Calculated properties

Q: What does DFT-LDA give for CoAgCu$_{2}$ (#123) (P = 7.5 GPa)?
A: The net moment is 0.36 μB/atom.

Task: estimate the r2SCAN meta-GGA result for BaLaCoO4 (Aea2).
Answer: net moment 0.00 μB/atom